Computed values

finite-field PBEsol predicts that those unreacted O-H bonds that were held in place (4 per cell) around the step O-H* + SiH2I2 → O-SiH2I* + HI on OH-terminated amorphous SiO2 (4.1 OH nm⁻²) (1.5 nm² cell) (remark: not checked against measurements; one small patch, and a learned potential made the glass; the product may have lower forms; each bond is taken as a local mode) has a sum of the infrared intensities of their stretching vibrations after the step, for light polarized along the surface normal of 27 km/mol.